We ran rev-vdW-DF2 on the reaction CH3CH2OH* → CH3CHOH* + H* on Rh(111) precovered with 1.9 (Cp) per nm² (1.57 nm² cell) (remark: this method missed its lab check on clean surfaces' barriers; it binds differently on the clean surface; the clean surface's cell may differ in width) and found that its E$_{TS}$(covered) − E$_{TS}$(clean), both relative to the gas phase is 0.07 eV.

When N$_{2}$O* → NO* + N* on Ru(0001) with 3.1 Me-amd per nm² (1.59 nm² cell, Me-amd: N,N'-dimethylacetamidinate) is calculated with rev-vdW-DF2 (remark: this method missed its lab check on clean surfaces' barriers; the clean surface's cell may differ in width), the E$_{TS}$(covered) − E$_{TS}$(clean), both relative to the gas phase is 0.14 eV.